Crystal  Space group  System  Method  Remark  Result
cubic C (carbon)  Fd-3m  substitutional Co dopant, charge -2, spin 3/2, about Td symmetry, nucleus: C with 4 C at 1.54 Å, 3.56 Å from the atom with the most spin, mean of 6 alike  DFT-HSE06  -  A_iso(¹³C) -0.35 MHz; ¹³C anisotropic hyperfine parameter b (A∥ = a + 2b) 0.38 MHz; Voronoi spin population of the atom -0.001 electrons; spin-up minus spin-down p occupation in the atom's PAW sphere -0.001 electrons
3C-silicon carbide  F-43m  Ni at the Si position, 3C polytype, charge -1, spin 3/2, about Td symmetry, nucleus: C with 3 Si at 1.85 Å and 1 Ni at 1.98 Å, 1.98 Å from the atom with the most spin, mean of 4 alike  DFT-HSE06  -  A_iso(¹³C) 16.8 MHz; ¹³C anisotropic hyperfine parameter b (A∥ = a + 2b) 5.84 MHz; Voronoi spin population of the atom 0.208 electrons; site-projected net spin of s character (PAW sphere) 0.010 electrons; spin-up minus spin-down p occupation in the atom's PAW sphere 0.104 electrons
o-hafnium oxide  Pca2_1  pair made of Sc at the Hf position and C at the O position, charge 0, spin 1/2, on the O site with 3 Hf at a mean 2.10 Å, about C1 symmetry, nucleus: C with 1 O at 1.42 Å, 1 Sc at 2.21 Å and 3 Hf at 2.21 to 2.75 Å, part of the defect and with the most spin  r²SCAN on HSE06 geometries  this charge is never the stable one; the electron may be partly the host's own; in a test radical the isotropic part was over 25% off the all-electron value  A_iso(¹³C) 94.2 MHz; ¹³C anisotropic hyperfine parameter b (A∥ = a + 2b) 58.8 MHz